1. rhombohedral Rh3ZnIn3(11-20) surface (R-3m), RhZnIn termination above Rh2In2 and, on the other side, Rh2In2 termination above RhZnIn: r2SCAN mean surface energy 1.17 J/m², mean tensile surface stress averaged over directions 2.4 N/m
2. chalcopyrite AgGaSe2(101) surface (I-42d), Ag termination above Se and, on the other side, Se termination above Ga: r2SCAN mean surface energy 0.36 J/m², mean tensile surface stress averaged over directions 0.0 N/m
3. MgZr2Ti (P4/mmm), (001) surface, ending in Zr over Ti and, on the other side, ending in Mg over Zr: r2SCAN mean surface energy 1.26 J/m², mean tensile surface stress averaged over directions -0.3 N/m
4. kesterite Ag2ZnGeS4 (I-4), (112) surface, ending in S over 2 S and, on the other side, ending in S over Ag2ZnGe: r2SCAN mean surface energy 0.53 J/m², filled surface states above valence top 0.32 eV, mean tensile surface stress averaged over directions 0.0 N/m
5. tetragonal ScTiCu4Ga2(100) surface (P4/mmm), ScCu2Ga termination above TiCu2Ga and, on the other side, TiCu2Ga termination above ScCu2Ga: r2SCAN mean surface energy 1.70 J/m², mean tensile surface stress averaged over directions 2.5 N/m
6. orthorhombic LiCa2Si3(100) surface (Pnnm), Ca termination above Si and, on the other side, Li termination above Si: r2SCAN mean surface energy 1.10 J/m², mean tensile surface stress averaged over directions 1.0 N/m
7. Fe2MnGa (P4/mmm), (100) surface, ending in FeGa over FeMn and, on the other side, ending in FeMn over FeGa: r2SCAN mean surface energy 1.98 J/m², mean tensile surface stress averaged over directions 1.4 N/m
8. monoclinic CaWB3(100) surface (P21/m), half a layer of B termination above Ca and, on the other side, half a layer of B termination above B: r2SCAN mean surface energy 1.90 J/m², mean tensile surface stress averaged over directions 2.1 N/m
9. CuSi2P3 (Cc), (110) surface, ending in half a plane of Cu over P and, on the other side, ending in half a plane of Cu over P and Cu: r2SCAN mean surface energy 1.13 J/m², mean tensile surface stress averaged over directions 1.4 N/m
10. cubic AgCr2S4(111) surface (Fd-3m), half a layer of S termination above Ag and, on the other side, half a layer of S termination above S: r2SCAN mean surface energy 0.91 J/m², mean tensile surface stress averaged over directions 0.4 N/m
11. hexagonal LaNi4B(0001) surface (P6/mmm), LaNi2 termination above 3 Ni and, on the other side, 3 Ni termination above LaB2: r2SCAN mean surface energy 1.67 J/m², mean tensile surface stress averaged over directions 1.2 N/m
12. tetragonal HoOs2Si2(001) surface (I4/mmm), Ho termination above Si and, on the other side, Si termination above 2 Os: r2SCAN mean surface energy 1.78 J/m², mean tensile surface stress averaged over directions 0.2 N/m